Simulation summary

[harmonic transition-state theory on RPBE//rev-vdW-DF2] reaction Ta(N(CH3)2)2(NH3)* → Ta(N(CH3)2)2* + NH3* on N-terminated ε-TaN(10-11): log10 of the forward rate constant in s⁻¹ (200 °C) = 9.6, log10 of the forward rate constant in s⁻¹ (300 °C) = 10.5, log10 of the forward rate constant in s⁻¹ (400 °C) = 11.1, log10 of the backward rate constant in s⁻¹ (300 °C, per site at unit coverages) = 0.4
[LDA on r²SCAN+rVV10 geometries] slab model of the orthorhombic Pca21 HfO₂ (101) surface (free-standing, 7 cation layers), bare slab, polar direction along c (remark: not checked against measurements; it may have no barrier to the lower form; only metastable): vacuum level at the polarization's positive face minus that at its negative face = -2.11 eV
[a collision-limit estimate on ωB97M-V//PBE0-D3(BJ) with Lindemann falloff] the gas-phase reaction SiH3N(C(CH3)(NCH3))(CH3) → SiH3N(C(CH3)(N))(CH3) + CH3 (remark: not checked against measurements): log10 of an upper bound on the rate constant in s⁻¹ (300 °C, in 100 Pa of N2) = -11.3
[harmonic transition-state theory on rev-vdW-DF2] reaction RuCp2* → Ru(cyclo[CCHCHCHCH])(Cp)* + H* on Ru(10-11) (remark: this method missed its lab check on barriers): log10 of the forward rate constant in s⁻¹ (200 °C) = 10.4, log10 of the forward rate constant in s⁻¹ (300 °C) = 10.9, log10 of the forward rate constant in s⁻¹ (400 °C) = 11.2, log10 of the backward rate constant in s⁻¹ (300 °C, per site at unit coverages) = -16.1, log10 of the reaction probability per collision from the gas (300 °C) = 0.0
[r²SCAN+rVV10] Sm-substituted Pbca Hf₀.₅Zr₀.₅O₂ (antipolar orthorhombic), Sm/(all cations) = 12.5%, compensating O vacancy site fraction = 3.12%, relaxed lattice parameters and positions (zero stress), one Hf₁₄Zr₁₄Sm₄O₆₂ SQS, no configurational averaging (remark: not checked against measurements; the polar phase is strongly distorted): energy relative to the polar Pca21 phase = -1.3 meV per formula unit
[binary-encounter-Bethe (BEB) theory on Hartree-Fock orbitals with an ωB97M-V threshold] gaseous Ge(NMe2), name: (dimethylamido)germanium (remark: not checked against measurements): total electron-impact ionization cross section at 8 eV = 0.504 Å², total electron-impact ionization cross section at 10 eV = 1.12 Å², total electron-impact ionization cross section at 12 eV = 1.98 Å², total electron-impact ionization cross section at 15 eV = 3.23 Å², total electron-impact ionization cross section at 20 eV = 5.67 Å², total electron-impact ionization cross section at 30 eV = 9.04 Å²
[PBEsol] lone Pt ad-atom directly on MgO(100), with no layer in between, not reacted with the substrate (remark: the same calculation in r2SCAN+rVV10 missed its lab check; the program warned about an electronic state): binding energy against the free atom (positive if bound) = 2.89 eV
[PBE0-D3(BJ)/SMD//B3LYP-D4] H₂SO₄-promoted aqueous hydrolysis of the B–O bond in the borosilicate glass model cluster B(OH)₂–OSi(OH)₃, with 3 extra water molecules treated explicitly, 1 mol L⁻¹ preassembled etchant, via an associative pathway (remark: this method missed its lab check): Gibbs energy of the reactant complex relative to the separated reactants (25 °C) = 18.0 kJ/mol, Gibbs energy of the first transition state relative to the separated reactants (B-O forms, 25 °C) = 47.1 kJ/mol, Gibbs energy of the first intermediate relative to the separated reactants (adduct, 25 °C) = 27.1 kJ/mol, Gibbs energy of the second intermediate relative to the separated reactants (adduct, 25 °C) = 47.1 kJ/mol, Gibbs energy of the third transition state relative to the separated reactants (B-O breaks, 25 °C) = 51.7 kJ/mol, Gibbs energy of the product complex relative to the separated reactants (25 °C) = 10.2 kJ/mol
[optB88-vdW//r²SCAN+rVV10] clean (100) surface of TiN, reaction RuCp2 → C10H9Ru* + H* (by C-H scission, with the H going to the surface's N; RuCp2 = bis(cyclopentadienyl)ruthenium) at a full inhibitor layer of ethanol (bound by EtOH → C2H5O* + ½ H2; 6.7 per nm²), 1.78 nm² periodic slab model (remark: not checked against measurements; from a constrained structure, not a true saddle): transition-state energy (relative to the separated reactants) = 3.88 eV, activation barrier (from the adsorbed state) = 4.49 eV, shift of the transition-state energy by the inhibitor (inhibited less uninhibited surface, each at its best site) = 3.57 eV
[r²SCAN+rVV10] planar-constrained hexagonal h-ZnO with 33.3% of the cations replaced by Mg, Zn₃₂Mg₁₆O₄₈ SQS supercell, one configuration, coherent with wurtzite (0001) at +1% biaxial strain: effective coordination number of Zn = 3.5, mean bond length of Zn = 1.913 Å, effective coordination number of Mg = 4.0, mean bond length of Mg = 1.939 Å, effective coordination number of O = 3.6, mean bond length of O = 1.922 Å
[ωB97M-V//ωB97X-D3(BJ)] gaseous Zn(nPr), name: propylzinc: change in the cation's energy on relaxing from the neutral's geometry = -0.14 eV, change in the anion's energy on relaxing from the neutral's geometry = -0.08 eV
[PBEsol on r²SCAN geometries] molybdenum [#229], Mg substituting for Mo at the unstable stacking fault for 1/2[111̄] slip on (112) (remark: not checked against measurements): segregation energy (on the site nearest the fault plane, negative if bound) = -0.371 eV
[r²SCAN-D4/SMD//B3LYP-D4] F⁻-mediated splitting of Sc(OH)F(H₂O)-OSc(OH)₂(H₂O) (Sc₂O₃ model cluster) at its Sc–O bond under aqueous conditions, 3 additional explicit water molecules, 1 M etchant, pathway in which the metal first binds the incoming group (remark: this method missed its lab check; the metal has fewer neighbors than in many solids, so may react far more easily than its film; the metal may hold too few waters; ωB97M-V's barriers on metals are below measured ones; forms with a further bridge, which can be much lower, were left out): Gibbs energy barrier at 25 °C (largest rise from the reactants or any minimum reached first) = 44.1 kJ/mol, log10 of the Eyring rate per bond in s⁻¹ (25 °C, 1 mol/L of etchant) = 5.1
[r²SCAN+rVV10] clean (111) surface of copper, full inhibitor layer of 2,2,6,6-tetramethyl-3,5-heptanedione (enol) (bound by Hthd → C11H19O2* + ½ H2), 1.3 molecules per nm² in a 1.48 nm² surface cell: mean length of the O-Cu bonds to the surface = 2.15 Å, mean Bader charge of a molecule's largest adsorbed fragment = -0.82 e, change in the cell's dipole moment from the uninhibited surface (positive if its positive end points outward) = 1.36 e Å
[transition-state theory on rev-vdW-DF2//r²SCAN+rVV10] GaN(0001), with OH on three in four of the top Ga atoms and H2O on the rest, butanethiol adsorbed, 1.05 nm² cell (remark: not checked against measurements; the polar slab has an unscreened field; the slab has a lower form): Arrhenius activation energy of molecular desorption (250 °C) = 0.47 eV, log10 of the rate constant of molecular desorption in s⁻¹ (150 °C) = 11.7, log10 of the rate constant of molecular desorption in s⁻¹ (250 °C) = 12.8
[PBE0-D3(BJ)//ωB97X-D3(BJ)] gas-phase dissociative electron attachment e⁻ + PH2(NHMe) → PH(NHMe)⁻ + H (remark: not checked against measurements): thermochemical threshold energy at 0 K = 2.50 eV